Calculated properties

- (100) Ni2GeSi surface [Pmn21, orthorhombic], t_film = 8.5 Å: PBE mean distance to the nearest neighbour 2.295 Å, distance between the film's outermost nuclei 6.880 Å, shortest distance between two atoms 2.242 Å
- TaNbP2 [Pmm2], (110) surface, 10.5 Å film: PBEsol mean distance to the nearest neighbour 2.466 Å, distance between the film's outermost nuclei 9.582 Å, shortest distance between two atoms 2.363 Å
- (10-10) CdZn2Mg3O6 surface [P31m, trigonal], t_film = 5.0 Å: r2SCAN mean distance to the nearest neighbour 1.915 Å, distance between the film's outermost nuclei 3.662 Å, shortest distance between two atoms 1.854 Å
- (11-20) AlIn2PSb2 surface [P3m1, trigonal], t_film = 4.4 Å: PBEsol mean distance to the nearest neighbour 2.559 Å, distance between the film's outermost nuclei 3.199 Å, shortest distance between two atoms 2.306 Å
- Ga4TeSe3 [P2/m], sheet, 2 layers: PBE+D3(BJ) mean distance to the nearest neighbour 2.490 Å, height between the outermost atoms 13.08 Å, mean spacing of the layers 8.246 Å
- MoCoNiSi3 [R3m], (11-20) surface, 5.7 Å film: PBEsol mean distance to the nearest neighbour 2.288 Å, distance between the film's outermost nuclei 4.009 Å, shortest distance between two atoms 2.245 Å
- (100) yttrium tantalate surface [I-4m2, tetragonal], t_film = 8.0 Å: PBE mean distance to the nearest neighbour 1.982 Å, distance between the film's outermost nuclei 6.924 Å, shortest distance between two atoms 1.827 Å
- B20 RuGe [P213], (001) surface, 9.7 Å film: PBEsol mean distance to the nearest neighbour 2.457 Å, distance between the film's outermost nuclei 8.054 Å, shortest distance between two atoms 2.439 Å